compound; symmetry; system; experiment; method; remark; result
Li₂In₂SiS₆; Cc, monoclinic; V_In× (site 2 of 2), cell size N_atoms = 44; undoped Li2In2SiS6 (Cc): band gap 3.61 eV; DD-RSH-CAM; -; "calculated widest band gap in the vicinity of the Fermi level 1.866 eV; calculated highest occupied to lowest unoccupied eigenvalue gap 1.752 eV; cell spin magnetic moment 1 μB; largest local spin magnetic moment μ_spin 0.537 μB"
NiAu₃As₈; R3̄, rhombohedral; V_Au×, 24-site supercell, all Δμ = 0 relative to the elemental phases; -; GGA-PBEsol; -; ΔE_f 1.46 eV
NbNiCuAl; F4̄3m, cubic; (1 1 0) facet, 6.3 Å thick layer; -; HSE12; doubtful: it includes the strain energy of another functional's geometry; surface energy σ 2.04 J/m^2
La2Rh2In; P4/mbm; -; -; GGA-PBEsol; -; D(E) averaged from about 0.4 eV below to about 0.4 eV above E_F 0.646 states/eV per atom